Calculated properties

compound	space group	system	method	remark	result
amorphous In-Ga oxide (In:Ga = 1:2)	-	Ga atom (bonded to 4 O; 3.50 Å from the defect) at interstitial H (charge -1; as H on metal; nearest metals Ga at 1.5 Å, In at 2.7 Å, Ga at 2.8 Å, Ga at 3.5 Å and Ga at 3.6 Å)	LAK on r2SCAN geometries	such values missed their lab check; a learned potential made the glass; usually not the lowest form at this charge; includes a lasting rearrangement of the glass	NQCC C_Q for Ga-71 -21.0 MHz
rearranged form of fluorinated hexagonal La2O3(0001), with F, after adsorbing 5.0 HF per nm²	-	reaction HF(g) → HF(surface, split or whole), 1.20 nm² cell	RPBE//r2SCAN+rVV10	not checked against measurements; a rebuilt layer, which a real surface needn't reach	mean energy of reaction for building up this coverage from zero -1.06 eV; avg. reaction energy, initial coverage 3.3 nm⁻², final coverage as stated -1.41 eV
beta-Si$_{3}$N$_{4}$	P6$_{3}$/m, #176	Re-for-Si substitution (Re$_{\mathrm{Si}}$), charge +2, spin 1/2, about Cs symmetry, nucleus: Si with 4 N at 1.71 to 1.77 Å, 3.05 Å from the atom with the most spin	HSE06	-	Voronoi spin population of the atom 0.012 electrons; s-orbital spin population in the atom's PAW sphere 0.004 electrons; p contribution to the site's PAW-sphere spin magnetisation 0.007 electrons; N$_{d}$↑ − N$_{d}$↓ in the atom's PAW sphere 0.002 electrons
Cu	Fm-3m	adsorbed atomic B on the (111) surface, unreconstructed, with the B step (close-packed, with a triangular microfacet), on the vicinal (332) surface with terraces 11.7 Å wide, one B per 7.6 Å of step, with B at the step, bonded to 1 Cu of the step's foot, 2 Cu of the step's edge and 2 Cu of the terrace	RPBE on rescaled PBEsol geometries	not checked against measurements	ΔE vs. lowest-energy terrace site -0.75 eV
Q³ α-cristobalite SiO$_{2}$(101) surface (4.9 SiOH nm⁻²)	-	band of the C-H stretch of CH2 bonded to two C (the lower in wavenumber of 2 such; one mode per cell) at the reacting site after the step Ru(chd)(CO)3 → Ru(chd)(CO)2* + CO (chd = 1,3-cyclohexadiene), supercell cross-section 1.6 nm²	PBEsol	such values missed their lab check in r2SCAN+rVV10; the product may have lower forms	ω$_{harm}$ 2925 1/cm
a-Al$_{2}$O$_{3}$-coated a-In$_{3}$GaZn$_{2}$O$_{8}$	-	O atom (bonded to 3 Al at 1.73 to 2.04 Å; 5.0 Å from the defect's centre; 4.3 Å into the amorphous Al2O3 from the interface) at an O vacancy (charge 0; 0.4 Å into the amorphous Al2O3 from the interface) in a stack	HSE06 ΔSCF	atoms' shifts narrowly missed their lab check; one small model of the interface	defect-induced shift in the O 1s binding energy of the same atom 0.11 eV
amorphous InGaZnO$_{4}$ generated with a cooling rate of 3 K/ps	-	In atom (neighbours O at 2.11, 2.13, 2.17, 2.20, 2.28 and 2.44 Å; nearest metal Zn at 3.05 Å; 2.27 Å from the defect) at an O vacancy (charge +2; the missing O was bonded to 2 In and 2 Zn; nearest metals Zn at 2.1 Å, In at 2.2 Å, In at 2.3 Å, Zn at 2.5 Å and Ga at 2.7 Å)	r2SCAN	such values missed their lab check, which had only other elements; a learned potential made the glass; includes a lasting rearrangement of the glass; the sign means little, as η is near 1	quadrupole coupling constant C_Q of ¹¹⁵In 135 MHz; asymmetry parameter η of the electric field gradient tensor 0.93
MoC	P-6m2, #187	Mn dissolved, chemical-potential range limited by precipitation of the pure elements or by vacancies forming spontaneously, without other compounds as competing phases	RPBE on r2SCAN geometries	not checked against measurements	equilibrium interstitial diffusion activation energy Q in the Mo-rich limit, measured from its lowest-energy site 6.16 eV; equilibrium interstitial diffusion activation energy Q in the C-rich limit, measured from its lowest-energy site 6.53 eV